DFT results

Tl<sub>2</sub>Mg(CO<sub>3</sub>)<sub>2</sub> (#148) was studied in r2SCAN+rVV10, where its volume equals 14 Å³ per atom.
Within DFT-HSE06, Mg<sub>2</sub>In<sub>2</sub>S<sub>5</sub> (magnesium indium sulfide) (#164) is found to have a theoretical least direct gap of 2.16 eV.
Within r2SCANh, HgCd<sub>15</sub>Be<sub>8</sub>O<sub>24</sub> (mercury cadmium beryllium oxide) (#1) is found to have a net moment of 0.0 μB per atom.
kesterite Cu2ZnSnSe4 (I-4) was studied in DFT-r2SCAN, where its density equals 5.63 g/cm³, its energy above competing phases equals 6 meV/atom and its cohesive energy equals 3.30 eV/atom. In the lab, it shows a density of 5.67 g/cm³.